Computed values

Task: estimate the ωB97M-V//ωB97X-D3(BJ) result for the gas-phase dissociative electron attachment e⁻ + PhNHMe → Ph + NHMe⁻ (parent molecule: N-methylaniline) (remark: not checked against measurements).
Answer: thermochemical threshold at 0 K 3.91 eV

Q: What does PBE0-D3(BJ) give for the gas-phase reaction Sc(MeCp)3 → Sc(cyclo[C(CH2)CHCHCHCH])(MeCp) + MeCpH (MeCpH: 1-methylcyclopentadiene) (remark: not checked against measurements)?
A: The reaction enthalpy ΔrH at T = 298 K is 195.5 kJ/mol and the ΔS_reaction (T = 298 K, P = 1 bar) is 182 J/(mol K).

Task: estimate the DFT-r2SCAN result for the (11-23) twin boundary in WC-type WC (remark: not checked against measurements).
Answer: grain boundary energy (γgb) 4.073 J/m^2 and ΔV/A 0.26 Å

Q: What does transition-state theory with Eckart tunneling on PBE0-D3(BJ)//ωB97X-D3(BJ) give for the abstraction reaction SiCl4 + H → SiCl3 + HCl in the gas phase?
A: The log10 of the high-pressure-limit rate constant (cm³ molecule⁻¹ s⁻¹) at 100 °C is -18.9, the log10 of the high-pressure-limit rate constant (cm³ molecule⁻¹ s⁻¹) at 200 °C is -17.0, the log10 of the high-pressure-limit rate constant (cm³ molecule⁻¹ s⁻¹) at 300 °C is -15.8 and the log10 of the high-pressure-limit rate constant (cm³ molecule⁻¹ s⁻¹) at 400 °C is -14.9.

Q: What does transition-state theory on RPBE//r²SCAN+rVV10 give for the etch step SOCl2(g) → Cl (on 1 Hf) + SOCl (on 1 Hf and 1 O) (SOCl2 breaking its S-Cl bond) on bare amorphous HfO2 surface (cell area 1.19 nm²) (remark: not checked against measurements; one patch of a glass that a learned potential made)?
A: The log10 of the reaction rate per free site (s⁻¹) from the gas at 1 Torr and 600 °C is -1.3, the log10 of the rate coefficient in s⁻¹ for crossing the activation barrier from the adsorbed state, 25 °C is 3.8, the log10 of the rate coefficient in s⁻¹ for crossing the activation barrier from the adsorbed state, 250 °C is 7.3 and the log10 of the rate coefficient in s⁻¹ for crossing the activation barrier from the adsorbed state, 600 °C is 9.2.

Q: What does harmonic transition-state theory on r²SCAN+rVV10//rev-vdW-DF2 give for the decomposition of surface-bound SiF3CH3 to surface-bound CH3 and SiF3 on silicon-terminated NbSi2(10-12) (remark: the same calculation in rev-vdW-DF2 missed its lab check on barriers; the surface itself rearranges; a much lower path may exist; DFT didn't follow the whole path)?
A: The log10 of the forward rate constant in s⁻¹ at 200 °C is -0.2, the log10 of the forward rate constant in s⁻¹ at 300 °C is 1.8, the log10 of the forward rate constant in s⁻¹ at 400 °C is 3.1, the log10(k_rev/s⁻¹) at 300 °C, per site at unit coverages is -0.8 and the log10 of the reactive uptake coefficient per gas-surface collision at T = 300 °C is -11.0.

Task: estimate the RPBE result for the (22-47) twin boundary in WC-type TaN (remark: not checked against measurements; a lower structure may exist).
Answer: GBE (grain boundary energy) 2.539 J/m^2

Q: What does DD-PBE0 give for self-trapped holes (peroxide, charge state +2) in amorphous In-Ga-O (In:Ga = 1:5) (on atoms within a few Å of an O site at the VBM, initially bonded to Ga (1.81 Å), Ga (1.98 Å) and In (2.07 Å), EF at the CBM, relative to the defect-free film) (remark: a learned potential made the glass; not checked against measurements, and a related check on crystals missed; one site in one model)?
A: The formation energy at charge +2 is 5.52 eV.

Task: estimate the transition-state theory with Eckart tunneling on CCSD(T)//ωB97X-D3(BJ) result for the gas-phase reaction Si(CH3)3(OCH3) + SiH3OH → Si(CH3)3(OSiH3) + CH3OH (second reactant: a molecular model of a lone silanol, in its smallest model; surface modeled: silica) (remark: not checked against measurements).
Answer: log10 of the high-pressure-limit rate constant (cm³ molecule⁻¹ s⁻¹) at 100 °C -30.6, log10 of the high-pressure-limit rate constant (cm³ molecule⁻¹ s⁻¹) at 200 °C -27.4, log10 of the high-pressure-limit rate constant (cm³ molecule⁻¹ s⁻¹) at 300 °C -25.3 and log10 of the high-pressure-limit rate constant (cm³ molecule⁻¹ s⁻¹) at 400 °C -23.9

Task: estimate the RPBE//rev-vdW-DF2 result for W2N (R-3m) (remark: not checked against measurements).
Answer: ΔEf -0.03 eV per atom
As measured, W2N (Fm-3m) has a formation enthalpy of -71 kJ/mol (298 K).

Task: estimate the LAK on r²SCAN geometries result for chlorine-doped SnO2 (space group P42/mnm) with 2.08% of the oxygen substituted (1.1×10²¹ dopant atoms/cm³) (non-SOC calculation, ordered array of charge-neutral dopants, local symmetry C2v, undoped lattice constants from r2SCAN) (remark: not checked against measurements; another form is close in energy, and other methods may prefer it).
Answer: doped-to-undoped band velocity ratio at the Fermi surface, corrected for supercell band folding 1, spectral weight retained by the unfolded band at EF 97 %, Cl-projected weight of the band at EF 1.3 % and projected weight of the undoped band on the atom to be replaced, at the Fermi surface 0.9 %

Q: What does PBEsol on r²SCAN geometries give for Ag substituted at the Nb position in non-crystalline NbN (average over sites) (remark: not checked against measurements; a learned potential made the glass; some hops differ from the host atom's; sites were chosen for an easy hop of the host's atom)?
A: The binding energy with an adjacent niobium vacancy, positive when binding is favorable is 0.33 eV.

Task: estimate the r²SCAN+rVV10 + spin-orbit coupling result for 2H-WSe2 (monolayer, free-standing), defect: SH_Se (remark: such values missed their lab check).
Answer: ε(+/0) − Ev 0.82 eV, Ec − ε(+/0) 0.60 eV, ε(+1/0) vs. vacuum -4.27 eV, ε(0/-) − Ev 1.68 eV, Ec − ε(0/-) -0.27 eV and ε(0/-1) vs. vacuum -3.41 eV

Q: What does HISS give for Rh on Al's site in α-Al2O3 (R-3c) (net spin 0 μB at charge 0 and 1 μB at charge -1) (remark: this method missed its lab check)?
A: The ε(0/-) − Ev is 5.81 eV and the Ec − ε(0/-) is 3.63 eV.

Task: estimate the LAK on r²SCAN geometries result for Si3Ge (P-4m2) doped with tin to 7.5×10²⁰ cm⁻³ (6.25% of the germanium sites) (ordered alloy phase, periodic dopants in the neutral charge state, undoped r2SCAN lattice vectors, spin-orbit effects omitted) (remark: the same calculation in HSE06 missed its lab check).
Answer: calculated energy gap change due to doping, between the band edges of host character -0.032 eV

Task: estimate the r²SCAN+rVV10 result for vacancy-compensated Zn-doped Pca2₁ ZrO2, Zn on 3.12% of cation sites and vacancies on 1.56% of O sites ((001)-oriented film at -2% biaxial strain, single Zr31ZnO63 special quasirandom structure).
Answer: average AIM (Bader) charge of Zn 1.37 e, average AIM (Bader) charge of Zr 2.68 e and average AIM (Bader) charge of O -1.34 e